Si(110) surface with all other surface sites capped by H, reaction Ge2H6(g) → GeH3* + GeH3* (dissociative adsorption) at two bonded surface atoms (bare Si and bare Si), surface cell area 1.25 nm² by transition-state theory on HSE06-D3(BJ)//r²SCAN+rVV10 with a CCSD(T) cluster correction (remark: r2SCAN+rVV10 missed its lab check on barriers) → log10 of the rate constant of crossing the barrier in s⁻¹ (from the adsorbed state, 800 °C) 10.1, log10 of the rate constant of crossing the barrier in s⁻¹ (from the adsorbed state, 1000 °C) 10.5